Calculated properties

Compound & Case & Method & Remark & Initial-state ΔBE(Ga 1s) vs. the Ga mean in the defect-free film [eV] & Ga 1s binding energy shift without final-state effects, relative to the same atom in the absence of the defect [eV] \\
\hline
Ga$_{2}$O$_{3}$ with an amorphous structure & Ga atom (bonded to 5 O; 3.98 Å from the defect) at interstitial H (charge -1; as a hydroxyl; nearest metals Ga at 2.4 Å, Ga at 2.4 Å, Ga at 2.8 Å, Ga at 3.2 Å and Ga at 3.4 Å) & DFT (r2SCAN) & not checked against measurements; a learned potential made the glass; metals trap two of the electrons, and in HSE06 such forms are almost never as stable as charge +1; includes a lasting rearrangement of the glass; without the cell's charged background, about 0.2 eV higher per unit of positive charge; with the core hole its sign may differ & -0.09 & 0.09 \\
InGaZnO$_{4}$ with an amorphous structure & Ga atom (bonded to 4 O; 3.98 Å from the defect) at an O vacancy holding one H (charge -1; as H on metal; the missing O was bonded to 2 In and 1 Ga; nearest metals Ga at 2.1 Å, Ga at 2.3 Å, In at 2.6 Å, In at 2.8 Å and In at 3.5 Å) & DFT (r2SCAN) & not checked against measurements; a learned potential made the glass; it may ionize in a larger cell; metals trap two of the electrons, and in HSE06 such forms are almost never as stable as charge +1; without the cell's charged background, about 0.2 eV higher per unit of positive charge; with the core hole its sign may differ & -0.08 & 0.10 \\
non-crystalline Ga-Zn oxide of metal composition Ga:Zn = 2:1 & Ga atom (bonded to 5 O; to 4 O without the defect; 3.61 Å from the defect) at interstitial H (charge -1; as H on metal; nearest metals Zn at 1.7 Å, Zn at 1.8 Å, Zn at 1.9 Å, Ga at 3.1 Å and Ga at 3.5 Å) & DFT (r2SCAN) & not checked against measurements; a learned potential made the glass; usually not the lowest form at this charge; includes a lasting rearrangement of the glass; without the cell's charged background, about 0.2 eV higher per unit of positive charge; with the core hole its sign may differ & -0.16 & 0.02 \\
non-crystalline In–Ga–Zn oxide with [In]:[Ga]:[Zn] = 1:1:2 & Ga atom (bonded to 4 O; 3.32 Å from the defect) at interstitial H (charge +1; as a hydroxyl; nearest metals In at 2.5 Å, Zn at 2.5 Å, Zn at 2.5 Å, Ga at 2.9 Å and In at 3.2 Å) & DFT (r2SCAN) & not checked against measurements; a learned potential made the glass; without the cell's charged background, about 0.2 eV higher per unit of positive charge; with the core hole its sign may differ & -0.16 & -0.09 \\
non-crystalline In-Ga oxide of metal composition In:Ga = 1:5 & Ga atom (bonded to 6 O; 3.63 Å from the defect) at an O vacancy holding one H (charge +1; as H on metal; the missing O was bonded to 1 In and 3 Ga; nearest metals Ga at 2.0 Å, In at 2.3 Å, Ga at 2.4 Å, Ga at 2.9 Å and In at 3.6 Å) & DFT (r2SCAN) & not checked against measurements; a learned potential made the glass; without the cell's charged background, about 0.2 eV higher per unit of positive charge; with the core hole its sign may differ & -0.47 & -0.07 \\
amorphous In-Ga-Zn oxide (In:Ga:Zn = 1:3:2) & Ga atom (bonded to 4 O; 3.64 Å from the defect) at interstitial H (charge -1; as a hydroxyl; nearest metals Ga at 2.5 Å, Zn at 2.5 Å, Ga at 2.6 Å, In at 3.0 Å and Zn at 3.4 Å) & DFT (r2SCAN) & not checked against measurements; a learned potential made the glass; metals trap two of the electrons, and in HSE06 such forms are almost never as stable as charge +1; without the cell's charged background, about 0.2 eV higher per unit of positive charge; with the core hole its sign may differ & -0.12 & -0.18 \\